Calculated properties

PBE0-D3(BJ)//ωB97X-D3(BJ) run on oxidative addition IrCl(CO)2(g) + Si2H6(g) → Ir(SiH3)2Cl(CO)2(g) (remark: the same calculation in ωB97M-V missed its lab check on transition metals' reaction enthalpies) finished: enthalpy of reaction at 298 K = -153.3 kJ/mol
ωB97M-V//ωB97X-D3(BJ) run on gas-phase ligand-exchange reaction ZrCl4 + AlI3 → ZrCl3I + AlClI2 (remark: not checked against measurements) finished: enthalpy of reaction at 298 K = 4.7 kJ/mol, reaction Gibbs energy ΔrG at 100 °C and 1 bar = -2.8 kJ/mol, reaction Gibbs energy ΔrG at 200 °C and 1 bar = -4.7 kJ/mol, reaction Gibbs energy ΔrG at 300 °C and 1 bar = -6.7 kJ/mol, reaction Gibbs energy ΔrG at 400 °C and 1 bar = -8.6 kJ/mol
r2SCAN-D4//PBE0-D3(BJ) run on gas-phase reaction Zr(NHtBu)(OMe)3 → Zr(NH2)(OMe)3 + Me2C=CH2 (remark: not checked against measurements) finished: reaction enthalpy at 298 K = 69.8 kJ/mol
CCSD(T)//PBE0-D3(BJ) run on gas-phase reaction Al(C2H5)3 → Al(C2H5)2(CH2) + CH3 (remark: not checked against measurements) finished: reaction enthalpy at 298 K = 336.1 kJ/mol
r2SCAN-D4//PBE0-D3(BJ) run on gas-phase reaction SiMe(NMe2)3 + H2O → SiMe(NMe2)2(OH) + HNMe2 (remark: not checked against measurements) finished: reaction enthalpy at 298 K = -47.5 kJ/mol
rev-vdW-DF2//PBE0-D3(BJ) run on the gas-phase reaction Al(C2H5)2(CH3) → AlH(C2H5)(CH3) + C2H4 (remark: the same calculation in ωB97M-V missed its lab check) finished: reaction enthalpy at 298 K = 112.7 kJ/mol
ωB97M(2)//PBE0-D3(BJ) run on gas-phase reaction SiCl3(NEt2) → SiCl3(NHEt) + C2H4 (remark: not checked against measurements) finished: reaction enthalpy at 298 K = 77.7 kJ/mol
ωB97M-V//PBE0-D3(BJ) run on gas-phase reaction InH2Ph → InH + C6H6 (remark: not checked against measurements) finished: reaction enthalpy at 298 K = -10.3 kJ/mol, ΔrG (298 K, 1 bar) = -45 kJ/mol, ΔrG (500 K, 1 bar) = -68 kJ/mol, ΔrG (700 K, 1 bar) = -90 kJ/mol
PBE0-D3(BJ)//ωB97X-D3(BJ) run on gas-phase reaction HfI4 + Si(O)(OSiH3)2 → Hf(OSiI(OSiH3)2)I3, second reactant: a molecular model of a silanone, which is an Si=O; surface modeled: silica (remark: not checked against measurements) finished: enthalpy of reaction at 298 K = -296.5 kJ/mol
r2SCAN+rVV10//PBE0-D3(BJ) run on gas-phase reaction NbH3Cp2 → NbH2(cyclo[CCHCHCHCH])Cp + H2 (remark: not checked against measurements) finished: reaction enthalpy at 298 K = 251.6 kJ/mol
optB88-vdW//PBE0-D3(BJ) run on the gas-phase reaction CH3CH2OH → CH3CHOH + H (remark: not checked against measurements) finished: reaction enthalpy at 298 K = 382.0 kJ/mol
CCSD(T)//ωB97X-D3(BJ) run on SiF4 + CH3 → SiF3 + CH3F (abstraction, gas phase) finished: enthalpy of reaction at 298 K = 233.8 kJ/mol
r2SCAN-D4//PBE0-D3(BJ) run on gas-phase reaction SnH3(NH2) → SnH2 + NH3 (remark: not checked against measurements) finished: reaction enthalpy at 298 K = 74.5 kJ/mol
PBE0-D3(BJ) run on gas-phase reaction Se(NMe2)2 + NH3 → Se(NH2)(NMe2) + HNMe2 (remark: not checked against measurements) finished: reaction enthalpy at 298 K = 15.6 kJ/mol, reaction entropy ΔSr (298 K, 1 bar) = 28 J/(mol K)
PBE0-D3(BJ) run on gas-phase reaction Ca(iPr-amd)2 + H2O → Ca(OH)(iPr-amd) + HiPr-amd, iPr-amd: N,N'-diisopropylacetamidinato (remark: not checked against measurements) finished: reaction enthalpy at 298 K = 42.8 kJ/mol, reaction entropy ΔSr (298 K, 1 bar) = 53 J/(mol K)
CCSD(T)//PBE0-D3(BJ) run on gas-phase reaction Ge(NMe2)4 + HF → GeF(NMe2)3 + HNMe2 (remark: not checked against measurements) finished: reaction enthalpy at 298 K = -51.2 kJ/mol
PBE0-D3(BJ) run on the gas-phase reaction ZrMe4 + H2O → ZrMe3(OH) + CH4 (remark: not checked against measurements) finished: reaction enthalpy at 298 K = -179.6 kJ/mol, reaction entropy ΔSr (298 K, 1 bar) = 8 J/(mol K)
CCSD(T)//PBE0-D3(BJ) run on gas-phase reaction MoHCp(CO)3 → MoCp(CO)3 + H (remark: not checked against measurements) finished: reaction enthalpy at 298 K = 286.7 kJ/mol
r2SCAN-D4//ωB97X-D3(BJ) run on gas-phase ligand-exchange reaction B(CH3)3 + BH3 → BH(CH3)2 + BH2CH3 (remark: not checked against measurements) finished: enthalpy of reaction at 298 K = -5.7 kJ/mol
ωB97M(2)//PBE0-D3(BJ) run on gas-phase reaction GaH2(NEt2) → GaH3 + EtN=CHMe (remark: not checked against measurements) finished: reaction enthalpy at 298 K = 127.2 kJ/mol
CCSD(T)//PBE0-D3(BJ) run on the gas-phase reaction SiI3OCH(CH3)2 → CH3CHCH2 + SiI3OH (remark: not checked against measurements) finished: reaction enthalpy at 298 K = 72.5 kJ/mol
ωB97M-V//ωB97X-D3(BJ) run on MoO2Cl2 + SiCl3 → MoO2Cl + SiCl4 (abstraction, gas phase) (remark: this method missed its lab check on transition metals' reaction enthalpies) finished: enthalpy of reaction at 298 K = -64.5 kJ/mol, reaction Gibbs energy ΔrG at 100 °C and 1 bar = -62.6 kJ/mol, reaction Gibbs energy ΔrG at 200 °C and 1 bar = -62.0 kJ/mol, reaction Gibbs energy ΔrG at 300 °C and 1 bar = -61.4 kJ/mol, reaction Gibbs energy ΔrG at 400 °C and 1 bar = -60.7 kJ/mol
ωB97M(2)//PBE0-D3(BJ) run on gas-phase reaction CHF3 → CF2 + HF (remark: not checked against measurements) finished: reaction enthalpy at 298 K = 231.8 kJ/mol
r2SCAN-D4//PBE0-D3(BJ) run on the gas-phase reaction AsMe3 + H2O → AsMe2(OH) + CH4 (remark: not checked against measurements) finished: reaction enthalpy at 298 K = -31.3 kJ/mol
r2SCAN-D4//ωB97X-D3(BJ) run on silyl-transfer reaction TiI4 + Si2Cl6 → Ti(SiCl3)I3 + SiCl3I in the gas phase (remark: not checked against measurements) finished: enthalpy of reaction at 298 K = 92.3 kJ/mol
ωB97M-V//PBE0-D3(BJ) run on gas-phase reaction Co(iPr-amd)2 + HF → CoF(iPr-amd) + HiPr-amd, iPr-amd: N,N'-diisopropylacetamidinato (remark: not checked against measurements) finished: reaction enthalpy at 298 K = 25.9 kJ/mol, ΔrG (298 K, 1 bar) = 6 kJ/mol, ΔrG (500 K, 1 bar) = -9 kJ/mol, ΔrG (700 K, 1 bar) = -24 kJ/mol
PBE0-D3(BJ) run on gas-phase reaction SiI3OCH3 → SiHI3 + HCHO (remark: not checked against measurements) finished: reaction enthalpy at 298 K = 196.9 kJ/mol, reaction entropy ΔS at T = 298 K and p = 1 bar = 151 J/(mol K)
r2SCAN-D4//ωB97X-D3(BJ) run on silyl-transfer reaction BBr3 + SiH4 → BBr2SiH3 + HBr in the gas phase (remark: not checked against measurements) finished: enthalpy of reaction at 298 K = 77.5 kJ/mol
ωB97M-V//ωB97X-D3(BJ) run on gas-phase reaction MoOF4 + SiH3OH → Mo(OSiH3)(OH)F4, second reactant: a molecular model of a lone silanol, in its smallest model; surface modeled: silica (remark: not checked against measurements) finished: enthalpy of reaction at 298 K = 21.0 kJ/mol, reaction Gibbs energy ΔrG at 100 °C and 1 bar = 81.7 kJ/mol, reaction Gibbs energy ΔrG at 200 °C and 1 bar = 98.3 kJ/mol, reaction Gibbs energy ΔrG at 300 °C and 1 bar = 114.8 kJ/mol, reaction Gibbs energy ΔrG at 400 °C and 1 bar = 131.0 kJ/mol
r2SCAN+rVV10//PBE0-D3(BJ) run on gas-phase reaction Al(CH3CH(CH2)CH3)2(CH2CHCH2) → Al(CH3CH(CH2)CH3)2 + CH2CHCH2 (remark: not checked against measurements) finished: reaction enthalpy at 298 K = 268.7 kJ/mol
rev-vdW-DF2//PBE0-D3(BJ) run on gas-phase reaction Hhfac → CF3C(OH)CHCO + CF3, Hhfac: hexafluoroacetylacetone (enol), hfac: hexafluoroacetylacetonate (remark: not checked against measurements) finished: reaction enthalpy at 298 K = 356.7 kJ/mol
r2SCAN-D4//PBE0-D3(BJ) run on gas-phase reaction Ga(tBu)3 + H2O → Ga(tBu)2(OH) + isobutane (remark: not checked against measurements) finished: reaction enthalpy at 298 K = -117.1 kJ/mol